[DFT (PBE)] MgLi2Sb2O7 (I4/mmm): conduction-band effective mass = 0.34 m0
[DFT (PBEsol)] perovskite potassium trifluorozincate, uniaxial [001] strain of -2%: conduction-band effective mass = 0.44 m0
[DFT (PBE)] hafnium zirconium titanium oxide (Hf2ZrTiO8) (P-42m), -4.5% biaxial strain parallel to (001): conduction-band effective mass = 2.57 m0
[rev-vdW-DF2] CrMo3O12 (Pm): conduction-band effective mass = 1.45 m0
[optB88-vdW] Bi5SbSe9, two-dimensional structure: conduction-band effective mass = 0.12 m0
[DFT (PBEsol)] ordered Si2.5Ge0.5N4 (Cc), shear strain of +6.75% between the [001] and [010] directions: conduction-band effective mass = 0.52 m0
[DFT (PBEsol)] TiO2 (Pnma), +1.5% shear strain between [100] and [010] (remark: doubtful): conduction-band effective mass = 2.11 m0 [experimental value: unstrained TiO2 (anatase, I41/amd): electron mass 1 m_e (smallest effective mass, slightly oxygen-deficient)]
[DFT (PBEsol)] zinc metastannate (R32): conduction-band effective mass = 0.18 m0